| crystal | case | method | remark | result |
|---|---|---|---|---|
| the aqueous cleavage of the Ge-O bond of Ge(OH)3-OH by F⁻ | 3 further explicit waters, etchant at 1 mol/L, associative path | PBE0-D3(BJ)/SMD//B3LYP-D4 | this method missed its lab check; the change with temperature is unreliable | log10 of the Eyring rate per bond in s⁻¹ (80 °C, 1 mol/L of etchant) 1.1 |
| aqueous oxidation of the Si-Si bond of Si(OSiH3)(SiH3)2-SiH3 (a cluster model of silicon under its native oxide) by H2O2 | 3 further explicit waters, etchant at 1 mol/L, multistep oxidation | r²SCAN-D4/SMD//B3LYP-D4 | this method missed its lab check; the change with temperature is unreliable | log10 of the Eyring rate per bond in s⁻¹ (80 °C, 1 mol/L of etchant) 0.5 |
| aqueous cleavage of the Si-O bond of SiH2(OSiH3)-OSiH3 (a cluster model of hydrogen silsesquioxane) by acid hydrolysis with H3O⁺ | 3 further explicit waters, etchant at 1 mol/L, associative path | ωB97M-V/C-PCM//B3LYP-D4 | this method missed its lab check; the change with temperature is unreliable; probably too high, as the hydronium must stay beside the bond | log10 of the Eyring rate per bond in s⁻¹ (80 °C, 1 mol/L of etchant) -0.9; log10 of the Eyring rate per bond in s⁻¹ (160 °C, 1 mol/L of etchant) -0.2 |
| the aqueous cleavage of the Ge-H bond of Ge(GeH3)2F-H (a cluster model of germanium) by HF | 3 further explicit waters, etchant at 1 mol/L, associative path | r²SCAN-D4/SMD//B3LYP-D4 | this method missed its lab check; the change with temperature is unreliable; ωB97M-V's barriers for Ge and SiGe are far above those from measured etch rates | log10 of the Eyring rate per bond in s⁻¹ (80 °C, 1 mol/L of etchant) -3.4 |
| the aqueous cleavage of the In-N bond of InCl2(H2O)-NH2 (a cluster model of InN) by OH⁻ | 3 further explicit waters, etchant at 1 mol/L, hydrolysis | r²SCAN-D4/SMD//B3LYP-D4 | this method missed its lab check; the change with temperature is unreliable; the metal has fewer neighbors than in many solids, so may react far more easily than its film; the metal may hold too few waters; ωB97M-V's barriers on metals are below measured ones | log10 of the Eyring rate per bond in s⁻¹ (80 °C, 1 mol/L of etchant) 6.6 |
| aqueous-phase Si–N bond scission by HF + H₃O⁺ in the SiBN model cluster Si(OH)₃-NHBH₂ | 3 further explicit waters, etchant at 1 mol/L, its parts already together, associative path | r²SCAN-D4/SMD//B3LYP-D4 | this method missed its lab check; the change with temperature is unreliable; ωB97M-V's Si-N barriers are far below those from measured etch rates | log10 of the Eyring rate per bond in s⁻¹ (80 °C, 1 mol/L of preassociated etchant) 2.7 |
| silicon–hydrogen bond cleavage by the OH⁻ ion in water for silicon modeled as a Si(SiH₃)₂F-H cluster | 3 further explicit waters, etchant at 1 mol/L, associative path | PBE0-D3(BJ)/SMD//B3LYP-D4 | this method missed its lab check; the change with temperature is unreliable | log10 of the Eyring rate per bond in s⁻¹ (80 °C, 1 mol/L of etchant) 5.9 |
| aqueous-phase reaction SiH₂(OH)-Si(SiH₃)₂GeH₃ + OH⁻ (Si–Si cleavage, SiGe cluster model) | 3 further explicit waters, etchant at 1 mol/L, associative path | ωB97M-V/C-PCM//B3LYP-D4 | this method missed its lab check; the change with temperature is unreliable | log10 of the Eyring rate per bond in s⁻¹ (80 °C, 1 mol/L of etchant) 5.3 |
| aqueous Si–N bond cleavage in Si(NH₂)₃-NHSiH₃ (Si3N4 cluster model) by H2O with the assistance of H₂SO₄ | 3 further explicit waters, etchant at 1 mol/L, its parts already together, associative path | LC-ωPBE-D3(BJ)/SMD//B3LYP-D4 | this method missed its lab check; the change with temperature is unreliable; probably overstates the barrier, as another protonated group would leave first; another path, with a much lower barrier, may be taken instead; ωB97M-V's Si-N barriers are far below those from measured etch rates | log10 of the Eyring rate per bond in s⁻¹ (80 °C, 1 mol/L of preassociated etchant) 6.8; log10 of the Eyring rate per bond in s⁻¹ (160 °C, 1 mol/L of preassociated etchant) 7.9 |
| aqueous oxidation of the Ge-Si bond of GeH-Si at a corner of a ten-atom cage cut from silicon and capped with H, as on a (111) face, with Si elsewhere (a cluster model of SiGe) by HO2⁻ | 3 further explicit waters, etchant at 1 mol/L, multistep oxidation | LC-ωPBE-D3(BJ)/SMD//B3LYP-D4 | this method missed its lab check; the change with temperature is unreliable; ωB97M-V's barriers for Ge and SiGe are far above those from measured etch rates | log10 of the Eyring rate per bond in s⁻¹ (80 °C, 1 mol/L of etchant) -0.4 |
| Si–O bond cleavage in Si(OSiH₃)F₂-OSiH₃ (SiO₂ cluster model) by HF with acetic acid in aqueous solution | 3 further explicit waters, etchant at 1 mol/L, its parts already together, associative path | ωB97M-V/C-PCM//B3LYP-D4 | this method missed its lab check; the change with temperature is unreliable | log10 of the Eyring rate per bond in s⁻¹ (80 °C, 1 mol/L of preassociated etchant) 2.9 |
| Si–O bond cleavage in Si(OH)₃-OSi(OH)₃ (a cluster model of SiO₂) by HF₂⁻ in aqueous solution | 4 further explicit waters, etchant at 1 mol/L, associative path | PBE0-D3(BJ)/SMD//B3LYP-D4 | this method missed its lab check; the change with temperature is unreliable | log10 of the Eyring rate per bond in s⁻¹ (80 °C, 1 mol/L of etchant) 5.5 |